Computed values

According to transition-state theory on optB88-vdW//r²SCAN+rVV10 (no better than guessing on published processes), the initial uptake of MoCl5 after the inhibitor acetylacetone (enol) (100 Pa; a layer with a one-molecule gap in each cell wherever it stays) on bare Mo(110) versus amorphous SiO2 with 4.1 OH per nm² (precursor at 10 Pa) (remark: r2SCAN+rVV10 missed its lab check on sticking probabilities; first steps on ideal surfaces, not a film's selectivity; one patch of a glass that a learned potential made; the slab has a lower form; this approach missed its lab check on selectivity; uptake on Mo(110) may be too high; uptake on SiO2 may be too low) has a log10 of the uptake rate ratio of Mo(110) to SiO2 at 250 °C of 0.0, a log10 of the uptake rate ratio of Mo(110) to SiO2 at 400 °C of 0.4 and a log10 of the uptake rate ratio of Mo(110) to SiO2 at 550 °C of 1.0.